Simulation summary

* Pd2Si in P-62m, C trapped at a vacancy of Si, the lowest of the inequivalent Si sites, C next to 6 Pd: r2SCAN meta-GGA shortest C-Pd distance 2.20 Å, distance of C from the nearest ideal Si site (a vacated one) 0.71 Å